Simulation summary

At the MS0 level, Zn6S2Se3Te (Cm) shows a theoretical widest band gap in the vicinity of the Fermi level of 1.518 eV and a theoretical HOMO-LUMO gap of 1.518 eV.

According to r²SCAN, the CoPt2Ni (1 0 0) surface (I4/mmm) (3.8 Å thick film) has a N(E) within ~0.2 eV of EF of 0.953 states/eV per atom, a spin polarization P close to the Fermi level of -64.84 % and a largest on-site spin moment of 2.301 Bohr magnetons.

At the r²SCAN level, a slab model of the (100) surface of CaIrSn (thickness ≈ 11 Å, indices referred to the ordered cell, Mg substituted for the outermost Ca) shows a N(E) within ~0.2 eV of EF of 0.554 states/eV per atom.

At the HSE06 level, the Zr2Ni2GeSb (1 1 0) surface (I-42d) (8.4 Å thick film) (remark: doubtful: it includes the strain energy of another functional's geometry) shows a specific surface energy of 1.72 J/m^2.

According to HSE06, a slab model of the (110) surface of Fe4IrAl5 (ca. 8 Å thick) (remark: doubtful) has a WF of 4.69 eV.

According to r2SCAN+SOC, Sn incorporated on the Mg sublattice in MgTi3C (Pm-3m) (1/8 substitution) has a N(E) within ~0.4 eV of EF of 0.589 states/eV per atom.

According to LDA, the Au6Ag5Cu (0 0 1) surface (Immm) (18.2 Å thick film) has a N(E) within ~0.2 eV of EF of 0.300 states/eV per atom.

At the TM level, a neutral Sn interstitial in Zr3Nb2Sn3 (P63/mcm) (32-atom cell, from the pure elements) (remark: doubtful: it includes the strain energy of another functional's geometry) shows a defect formation energy of -0.33 eV.

According to BEEF-vdW, the TaNbMo2 (0 1 0) surface (Cmm2) (6.9 Å thick film) has a N(E) within ~0.2 eV of EF of 1.039 states/eV per atom.

According to TM, a neutral Ta interstitial in Ta2Ni5 (C2/c) (28-atom cell, Ni-rich) (remark: doubtful: it includes the strain energy of another functional's geometry) has a defect formation energy of 6.13 eV.

At the AM05 level, Ni2MnIn (Fm-3m) shows a net magnetization of 1.03 μ_B/atom. In experiments on Ni2MnIn (Fm-3m), the saturation moment per atom is 1.11 μB (L21, spontaneous magnetisation at 4.2 or 5 K).

According to r²SCAN, Bi substituting for Al in beta1-Cu3Al (Fm-3m) (6.25% Bi) (remark: doubtful) has a N(E) within ~0.4 eV of EF of 0.232 states/eV per atom.